PBE predicts that Cd₂HfZrO₆ (Fm3̄m) (remark: doubtful: it includes the strain energy of another functional's geometry) has a formation enthalpy of -2.22 eV per atom.
PBE gives In3CuSn (Cm) a formation enthalpy of 0.08 eV per atom.
PBE predicts that Y₃Si₂Cl (P3̄m1) (remark: doubtful: it includes the strain energy of another functional's geometry) has a formation enthalpy of -1.03 eV per atom.
r2SCAN+D3(BJ) predicts that LuAgSSe (I4₁md) (remark: doubtful: it includes the strain energy of another functional's geometry) has a formation enthalpy of -1.44 eV per atom.
LDA predicts that Ca₂AuAlO₄ (P4/mmm) (remark: doubtful: it includes the strain energy of another functional's geometry) has a formation enthalpy of -2.25 eV per atom.
MACE-MPA-0 (machine-learned potential) predicts that Sn₄S₂Se₃Te₃ (P3m1) (remark: doubtful: it includes the strain energy of another functional's geometry) has a formation enthalpy of -0.24 eV per atom.
PBE predicts that monoclinic NiP2 (C2/c) has a formation enthalpy of -0.39 eV per atom. Measurements on it find a formation enthalpy of -129.3 kJ/mol (298 K, relative to white phosphorus).
PET-OMat-S (machine-learned potential) gives YGa₂Al₃N₆ (Cm) a formation enthalpy of -1.05 eV per atom.